Relaxed structures from a DFT study of Ge on Si's site next to S on O's site in SiO2 (P3221)

They can include metastable forms, forms that only their symmetry keeps from distorting, and reference structures, such as a clean host or a free molecule. Many lattices were held, and may come from another functional. Learned potentials proposed many of the starting structures, and made any amorphous part.

A supercell with the defect (1 Ge, 95 O, 1 S and 47 Si atoms, charge +1, net moment 1 μB), relaxed in HSE06:
144
Lattice="-12.2981 4.2602 0 -2.4596 -12.7805 0 7.3788 4.2602 10.8321" pbc="T T T"
Si -3.65 -6.233 0.022
Si -11.008 -2.025 0.005
Si -1.194 -1.975 0.071
O -4.664 -10.202 0.594
O -7.014 -6.044 0.604
O -2.172 -6.021 0.63
O -11.76 -5.888 0.616
O -4.655 -1.758 0.649
O -7.126 2.508 0.624
O -9.561 -1.764 0.656
O -12.05 2.554 0.753
O -7.101 -2.505 1.147
O -9.58 1.732 1.093
O -4.655 1.824 1.105
O -9.418 -6.79 1.207
O -4.594 -6.764 1.219
O -12.017 -2.529 1.16
O -2.211 -2.446 1.227
S -2.052 -11.676 1.362
Si -10.868 -6.515 1.833
Si -6.073 -6.541 1.819
Si -1.172 -6.526 1.793
Si -8.544 -2.251 1.81
Si -3.699 -2.295 1.831
Si -10.985 1.968 1.829
Si -6.111 2.017 1.776
Si -3.944 -10.741 1.902
O -11.516 -7.884 2.392
O -6.59 -7.935 2.445
O -1.688 -7.92 2.433
O -4.191 -3.709 2.421
O -11.511 0.583 2.441
O -6.582 0.621 2.423
O -9.047 -3.633 2.467
O -2.149 0.732 2.49
O -6.044 3.127 2.942
O -3.559 -9.649 2.977
O -10.853 -5.442 3.027
O -6.063 -5.434 2.994
O -1.098 -5.419 2.965
O 1.474 -1.199 3.01
O -8.46 -1.124 2.963
O -3.714 -1.244 3.065
Si -7.544 -8.542 3.602
Si -2.599 -8.504 3.623
Si -9.945 -4.259 3.648
Si -5.11 -4.294 3.617
Si -0.149 -4.287 3.61
Si -7.504 0.005 3.599
Si -9.914 4.249 3.61
Si -2.848 -0.066 3.719
O -8.467 -7.394 4.249
O -1.063 -3.126 4.246
O 1.419 1.131 4.227
O -8.423 1.16 4.249
O -3.555 -7.39 4.252
O -10.903 -3.14 4.29
O -6.015 -3.134 4.266
O -3.773 0.987 4.49
O -1.683 -0.622 4.679
O -4.154 3.576 4.745
O -1.67 -9.172 4.75
O -8.999 -4.871 4.799
O -4.168 -4.905 4.778
O 0.792 -4.899 4.765
O -6.567 -0.62 4.754
O -8.954 3.683 4.762
Si -8.52 -6.279 5.416
Si -3.63 -6.276 5.421
Si 1.313 -6.266 5.434
Si -6.063 -2 5.413
Si -1.123 -1.971 5.37
Si 1.314 2.235 5.415
Si -8.492 2.278 5.41
Si -3.679 2.241 5.507
O -7.057 -6.07 6.046
O -2.165 -6.035 6.038
O 0.333 -1.68 5.995
O -2.167 2.45 6.023
O -4.605 -1.775 6.069
O -9.541 -1.749 6.1
O -7.046 2.521 6.068
O 2.753 2.486 6.085
O 0.284 1.72 6.541
O -4.614 -6.827 6.578
O 0.298 -6.76 6.585
O -7.071 -2.47 6.581
O 2.769 -2.46 6.55
O -2.107 -2.435 6.556
O -7.074 6.01 6.571
O -4.607 1.89 6.772
Si -6.071 -6.568 7.214
Si -1.164 -6.518 7.207
Si -8.519 -2.252 7.241
Si -3.567 -2.27 7.2
Si 1.305 -2.21 7.175
Si -1.165 1.977 7.201
Si 3.778 1.99 7.233
Si -6.113 2.068 7.299
O -3.997 -3.717 7.783
O 0.74 -3.593 7.781
O -1.669 -7.901 7.857
O -9.011 -3.639 7.897
O -1.687 0.605 7.867
O 3.265 0.615 7.891
O -6.642 0.667 7.894
O -4.173 4.872 7.901
O -5.972 -5.411 8.337
O -1.115 -5.375 8.346
O -1.088 3.117 8.341
O 3.844 -5.407 8.425
O -3.534 -1.187 8.408
O 1.369 -1.12 8.363
O 3.873 3.11 8.394
O -6.126 3.187 8.46
Si -4.994 -4.282 8.912
Si 2.328 -8.517 9.035
Si -0.175 -4.219 8.951
Si -2.601 -0.022 9.04
Si 2.294 0.015 9.034
Si -7.603 0.068 9.036
Si -0.166 4.263 8.999
Si -5.108 4.275 9.076
O -5.926 -3.032 9.387
O 1.371 -7.373 9.646
O -1.1 -3.097 9.639
O 1.351 1.17 9.641
O -1.107 5.425 9.61
O 3.734 -3.07 9.661
O -3.553 1.105 9.686
O -5.998 5.435 9.75
O 0.785 -4.842 10.092
O -4.176 -4.854 10.18
O -1.658 -0.621 10.207
O 3.19 -0.59 10.235
O -4.159 3.614 10.197
O 0.744 3.656 10.187
O 5.705 3.683 10.243
O -6.665 -0.443 10.275
Ge -5.883 -1.9 10.679
Si 1.246 -6.221 10.756
Si -1.106 -2.002 10.823
Si 1.271 2.27 10.819
Si -1.188 6.521 10.789
